Crystal	Space group	Functional	Result	experiment
GdPbLiSe3	C2/m	r2SCAN+rVV10 shifted to the HSE06 gap	calculated energy difference ΔE (absorption onset minus band gap) 0.41 eV; photon energy at which the direct absorption coefficient reaches 10 μm⁻¹ 2.88 eV; direct optical absorption coefficient α at λ = 589 nm 0.32 per μm; maximum theoretical PV efficiency for a 0.5-micrometer-thick absorber (direct absorption only) 14.5 %	-
Ni6Tm3Si2	Im-3m	r2SCAN	V/N 14.6 Å³/atom	-
Ga6ScLa	P4/mmm	r2SCAN	La 5d contribution to N(EF) in states per eV per La atom 0.52; La 4f contribution to N(EF) in states per eV per La atom 0.15; Sc 3d contribution to N(EF) in states per eV per Sc atom 0.71; Ga 4s contribution to N(EF) in states per eV per Ga atom 0.092; Ga 4p contribution to N(EF) in states per eV per Ga atom 0.28	-
Sn2TiCsCl8	P-1	r2SCAN+U+rVV10 shifted to the HSE06 gap	static refractive index n(0) 1.92; high-frequency relative permittivity 3.70; index of refraction at 589 nm 1.99; zero-frequency electronic birefringence Δn(0) 0.113; birefringence at a wavelength of 589 nm 0.134; V-number 18	-
LaNi3Zn2	P6/mmm	r2SCAN	minimum Ni–Zn interatomic distance 2.45 Å; minimum La–Zn interatomic distance 3.02 Å	-
RuLaF6	Fm-3m	r2SCAN	average volume of lanthanum atoms by Bader partitioning 19.7 Å3; average volume of ruthenium atoms by Bader partitioning 12.4 Å3; average volume of fluorine atoms by Bader partitioning 16.8 Å3	-
La7Sr	Fm-3m	r2SCAN	zz component of the Sr electric-field-gradient tensor in its principal axis system 0.00 ×10²¹ V/m²	-
C4H14N2O16Se6Zn2	P-1	r2SCAN+rVV10	electron DOS effective mass 4.9 m0; NC (300 K) 2.7e+20 cm^-3; splitting between the lowest and second-lowest conduction bands 0.35 eV; hole effective mass 6.9 m0; hole density-of-states effective mass 8.0 m0; hole effective density of states (Nv) at 300 K 5.7e+20 cm^-3	-
In2GeS	I-42d	r2SCAN+rVV10	zz component of the In electric-field-gradient tensor in its principal axis system -22.5 ×10²¹ V/m²; electric field gradient asymmetry η at the indium nucleus 0.37; unsigned quadrupole coupling constant (QCC) of In 421 MHz; frequency of the uppermost In NQR line 69.3 MHz; zz component of the Ge electric-field-gradient tensor in its principal axis system -0.71 ×10²¹ V/m²; electric field gradient asymmetry η at the germanium nucleus 0.00	-
SrCo4B4	P42/n	r2SCAN	bulk elastic modulus 199 GPa	-
BiRb5O4F2	Amm2	HSE06	calculated band gap Eg 3.72 eV	-
GaAs	P42/mnm	r2SCAN+rVV10	energy spacing of the two uppermost valence bands 0.00 eV	-
MnIrPtGa	I-4m2	r2SCAN	reflectance dip wavelength 740 nm; reflectivity at the dip 53 %	-
SiN2H6F4	P2_1/c	r2SCAN+rVV10	average electron effective mass 0.57 m0	-
Np3NaK4O12	Im-3m	r2SCAN	electron DOS effective mass 29 m0; NC (300 K) 3.8e+21 cm^-3; ΔE to next CB (same spin) 0.48 eV; hole density-of-states effective mass 30 m0; hole effective density of states (Nv) at 300 K 4.1e+21 cm^-3; ΔE to next VB (same spin) 0.72 eV	-
Au3Rb7O2	I4/mmm	r2SCAN + spin-orbit coupling	r2SCAN+SOC band gap 0.40 eV	-
AlTi2Hf	P4/mmm	r2SCAN	size of the spin moment per titanium atom with spin-orbit interaction included 0.66 μ_B	-
C16H18ClN3O2	P-1	r2SCAN+rVV10 shifted to the HSE06 gap	refractive index for 589 nm light polarised at an angle of 3° to the a-axis 1.57; RI at 589 nm (vibration direction 40° from b) 1.92; refractive index at 589 nm at 45° to the c axis 2.16	-
arupite (Ni3(PO4)2·8H2O)	-	r2SCAN+U+rVV10	modulus of rigidity (G) 34.0 GPa; modulus of elasticity in tension 85.3 GPa; Poisson's ratio 0.25; density ρ 2.99 g/cm^3; bulk modulus 53.3 GPa; universal anisotropy index A^U 0.77	density 2.85 g/cm³ (arupite, calculated from X-ray cell)
FeMn2TaC	P4/mmm	r2SCAN	bulk elastic modulus 220 GPa	-
Cs6AuBr2Cl3	C2/m	r2SCAN+rVV10	heat of formation -1.86 eV atom⁻¹	-
Sr2MgAu4Ge3	P-4m2	r2SCAN	Sr 4d contribution to N(EF) in states per eV per Sr atom 0.56; Au 5d contribution to N(EF) in states per eV per Au atom 0.12; Ge 4s contribution to N(EF) in states per eV per Ge atom 0.043; Ge 4p contribution to N(EF) in states per eV per Ge atom 0.52	-
Al3RuZr3Si2	P-62m	r2SCAN	D(EF) 0.52 per eV per atom	-
Cu3AsSe4	P-43m	r2SCAN	optical absorption per unit volume of a small spherical particle in water between 400 and 700 nm 16 μm²/μm³; optical absorption per unit volume of a small spherical particle in water between 700 and 1350 nm 11 μm²/μm³	-
Pd2Ba5Sb	I4/mcm	r2SCAN	V/N 37.3 Å³/atom	-
rutile CrO2	-	HSE06	calculated band gap Eg 0.00 eV	-
Zn2WMoO6	P21/c	HSE06	largest absolute integrated magnetization in any Mo atomic sphere 1.71 μ_B; largest absolute integrated magnetization in any W atomic sphere 0.49 μ_B	-
SrGe2O3S2	P2_1/c	r2SCAN shifted to the HSE06 gap	static refractive index n(0) 1.95; high-frequency relative permittivity 3.80; index of refraction at 589 nm 2.00; zero-frequency electronic birefringence Δn(0) 0.161; birefringence at a wavelength of 589 nm 0.178; V-number 27	-
SiF4	I-43m	r2SCAN+rVV10	minimum Si–F interatomic distance 1.56 Å	-
ZrTiMn	Imma	r2SCAN	average Bader charge of Zr 0.92 e; average Bader charge of Ti 0.34 e; average Bader charge of Mn -1.25 e	-
ThHgNa2S4	P2/m	r2SCAN	calculated band gap Eg 1.51 eV	-
Y2Si2O7	P2_1/m	r2SCAN + spin-orbit coupling	spin splitting of the valence band 0.00 meV; valence-band spin-splitting coefficient α 0.00 eV Å; spin-orbit-induced spin splitting in the conduction band 0.00 meV; spin-splitting strength α in the conduction band 0.00 eV Å	-